Calculated properties

| Compound | Space group | System | Theory | Remark | log10 of the phosphorus solubility (atoms per host atom) at 100 °C | log10 of the phosphorus solubility (atoms per host atom) at 400 °C | log10 of the phosphorus solubility (atoms per host atom) at 800 °C |
|---|---|---|---|---|---|---|---|
| Co | Fm-3m, cubic | P interstitial, ferromagnetic state, in equilibrium with P2 at 1 bar, provided no compound precipitates | PBEsol on rescaled RPBE geometries | not checked against measurements | -6.3 | -5.3 | -4.8 |